Computed values

Pt<sub>6</sub>ZnSb (platinum zinc antimonide) (space group P4/mmm), Pd incorporated on the Pt sublattice (Pd<sub>Pt</sub>) (next to 8 Pt, 2 Sb and 2 Zn), 1-in-24 replacement | r2SCAN meta-GGA | lattice constant a: 3.964 Å | cell parameter along the c axis: 7.956 Å | ⟨d<sub>NN</sub>⟩ (dopant site, 12-fold coordination): 2.803 Å | per-atom volume change ΔV/V<sub>0</sub>: -0.092 %